DFT results

Calculations on Fe_Cr in CrFr2Se2 (space group Ibam) (substituted fraction x = 1/6) with hybrid DFT (HSE06) yield a total spin moment ms of the cell of 24 Bohr magnetons and a largest atomic spin magnetic moment of 3.576 Bohr magnetons. With DFT-PBEsol, we obtain for a neutral Ag interstitial in AgCr4AlS8 (space group F-43m) (28-atom cell) (remark: not the ground state; doubtful: the moment doesn't fit the electron count, so bands are partly filled on this k-mesh) a total spin moment ms of the cell of 23.89 Bohr magnetons and a largest atomic spin magnetic moment of 2.754 Bohr magnetons. Calculations on Fe_Se (site 1 of 2) in β-O2Se (12.5% Fe-doped) with DFT (r2SCAN) yield a total spin moment ms of the cell of 4 Bohr magnetons and a largest atomic spin magnetic moment of 3.402 Bohr magnetons. With DFT-PBEsol, we obtain for V_Pb^{×} (site 1 of 2) in AlLiO6Pb2 (space group R3) (40-atom simulation cell) a total spin moment ms of the cell of 4 Bohr magnetons and a largest atomic spin magnetic moment of 0.543 Bohr magnetons. With DFT-PBEsol, we obtain for N_O (next to 1 Mg and 3 Sn) in MgO2Sn (space group Ama2) (substituted fraction x = 1/16) a total spin moment ms of the cell of 0.998 Bohr magnetons and a largest atomic spin magnetic moment of 0.221 Bohr magnetons. Calculations on V_Br^{×} in BrCsO4 (space group I41/amd) (24-atom simulation cell) with DFT (LDA) (remark: doubtful: the run may have ended in a false, metastable or unconverged electronic or spin state) yield a total spin moment ms of the cell of 2.998 Bohr magnetons and a largest atomic spin magnetic moment of 0.597 Bohr magnetons. Calculations on Mn_Sc in AlB2-type B2Sc (substituted fraction x = 1/8) with HSEsol (remark: doubtful) yield a total spin moment ms of the cell of 3.449 Bohr magnetons. Calculations on V_Mn^{×} in Li2MnScSe4 (space group P2/m) (32-atom simulation cell) with HSE12s yield a total spin moment ms of the cell of 9 Bohr magnetons and a largest atomic spin magnetic moment of 4.276 Bohr magnetons. Calculations on Pt_Sn^{×} in CoPt9Sn2 (space group P4/mmm) (24-atom simulation cell) with DFT-PBEsol (remark: not the ground state; doubtful) yield a total spin moment ms of the cell of 6.986 Bohr magnetons. With DFT (LDA), we obtain for V_Zn^{×} (next to 1 S and 3 Se) in Cd5S6SeZn2 (space group R3m) (42-atom simulation cell) (remark: doubtful: the moment doesn't fit the electron count, so bands are partly filled on this k-mesh) a total spin moment ms of the cell of 0.971 Bohr magnetons and a largest atomic spin magnetic moment of 0.190 Bohr magnetons. With PBEsol+SOC, we obtain for V_U^{×} in α-O3U (space group P-3m1) (36-atom simulation cell) a total spin moment ms of the cell of 5.924 Bohr magnetons, a largest atomic spin magnetic moment of 0.523 Bohr magnetons and a largest magnitude of the atomic orbital moment μL of 0.048 Bohr magnetons. Calculations on Fe_Si in C40 CrSi2 (space group P6222) (substituted fraction x = 1/18) with rev-vdW-DF2 yield a total spin moment ms of the cell of 3.998 Bohr magnetons and a largest atomic spin magnetic moment of 2.236 Bohr magnetons. Calculations on Ti substituting for Al (next to 1 Cl) in Al2Te2ClI (space group Cm) (1 in 12) with DFT (LDA) yield a total spin moment ms of the cell of 1 Bohr magnetons and a largest atomic spin magnetic moment of 0.839 Bohr magnetons. With SCAN+rVV10, we obtain for O substituting for N (3-fold site) in SrN6 (space group Fddd) (1 in 36) a total spin moment ms of the cell of 1 Bohr magnetons and a largest atomic spin magnetic moment of 0.307 Bohr magnetons. Calculations on Au_Ga in GaN (25% Au-doped) with DFT (LDA) yield a total spin moment ms of the cell of 0.000 Bohr magnetons and a largest atomic spin magnetic moment of 0.000 Bohr magnetons. Calculations on Ga_Sb^{×} in AlGa3P3Sb (space group Pmm2) (32-atom simulation cell) with PBEsol+D3 (remark: doubtful: the moment doesn't fit the electron count, so bands are partly filled on this k-mesh) yield a total spin moment ms of the cell of 0.586 Bohr magnetons and a largest atomic spin magnetic moment of 0.052 Bohr magnetons. With BEEF-vdW, we obtain for Ru_Ca^{×} in Ca6O8Ru (space group I4/mmm) (30-atom simulation cell) a total spin moment ms of the cell of 4 Bohr magnetons and a largest atomic spin magnetic moment of 1.331 Bohr magnetons. Calculations on Na_Ba in K2NiF4-type Ba2O4Zr (substituted fraction x = 1/10) with DFT-PBEsol (remark: doubtful) yield a total spin moment ms of the cell of 0.206 Bohr magnetons and a largest atomic spin magnetic moment of 0.015 Bohr magnetons. Calculations on Vac_O^{×} (site 5 of 5) in O5TaV (space group Pmc21) (28-atom simulation cell) with DFT (r2SCAN) yield a total spin moment ms of the cell of 2.003 Bohr magnetons and a largest atomic spin magnetic moment of 0.925 Bohr magnetons. Calculations on Sn substituting for As (site 1 of 3) in Al6PAs5 (space group C222) (1 in 10) with DFT-PBEsol (remark: doubtful) yield a total spin moment ms of the cell of 0.183 Bohr magnetons and a largest atomic spin magnetic moment of 0.037 Bohr magnetons. With HSE12s, we obtain for Co_Cr in Cu3Au-type CrPt3 (substituted fraction x = 1/8) (remark: doubtful) a total spin moment ms of the cell of 29.62 Bohr magnetons. With DFT (r2SCAN), we obtain for Rb_Ca^{×} in Bi2CaMgRb2 (space group P-4m2) (24-atom simulation cell) a total spin moment ms of the cell of 1 Bohr magnetons and a largest atomic spin magnetic moment of 0.145 Bohr magnetons. Calculations on Sr substituting for Ca (6-fold site) in Ca2LaRuO6 (space group Pc) (1 in 8) with r2SCAN+D3(BJ) (remark: not the ground state) yield a total spin moment ms of the cell of 12 Bohr magnetons and a largest atomic spin magnetic moment of 1.807 Bohr magnetons. Calculations on P substituting for O in LaGaOS2 (space group Pbcm) (1 in 8) with DFT (r2SCAN) yield a total spin moment ms of the cell of 1 Bohr magnetons and a largest atomic spin magnetic moment of 0.328 Bohr magnetons. Calculations on Ti_Y (next to 3 Ca, 12 Mg and 1 Y) in CaMg8Y3 (space group P3m1) (substituted fraction x = 1/9) with DFT (r2SCAN) (remark: doubtful) yield a total spin moment ms of the cell of 1.809 Bohr magnetons and a largest atomic spin magnetic moment of 2.156 Bohr magnetons. Calculations on V_K^{×} in K2Li2O4Pb (space group C2/m) (27-atom simulation cell) with DFT (LDA) yield a total spin moment ms of the cell of 1 Bohr magnetons and a largest atomic spin magnetic moment of 0.297 Bohr magnetons. Calculations on Se substituting for Ag in AgAlO2 (space group Pna21) (1 in 8) with DFT-PBEsol yield a total spin moment ms of the cell of 1 Bohr magnetons and a largest atomic spin magnetic moment of 0.296 Bohr magnetons. With MS-PBEl, we obtain for Mo substituting for Si in ZnSiO3 (space group Ibam) (1 in 8) a total spin moment ms of the cell of 2.001 Bohr magnetons and a largest atomic spin magnetic moment of 1.537 Bohr magnetons. Calculations on O substituting for As (site 1 of 7) in In3Al4As7 (space group Cm) (1 in 21) with hybrid DFT (HSE06) (remark: doubtful) yield a total spin moment ms of the cell of 0.500 Bohr magnetons and a largest atomic spin magnetic moment of 0.105 Bohr magnetons. With r2SCAN+rVV10, we obtain for Al_Pb in alpha-O2Pb (substituted fraction x = 1/8) a total spin moment ms of the cell of 1.074 Bohr magnetons and a largest atomic spin magnetic moment of 0.474 Bohr magnetons. With DFT-PBEsol, we obtain for Ga substituting for Ti in LiNbO3-type MgTiO3 (space group R3c) (1 in 8) a total spin moment ms of the cell of 1 Bohr magnetons and a largest atomic spin magnetic moment of 0.140 Bohr magnetons. With DFT-PBEsol, we obtain for W_Li (site 2 of 2) in hexagonal LiO (substituted fraction x = 1/16) (remark: doubtful: the moment doesn't fit the electron count, so bands are partly filled on this k-mesh) a total spin moment ms of the cell of 0.815 Bohr magnetons and a largest atomic spin magnetic moment of 0.204 Bohr magnetons.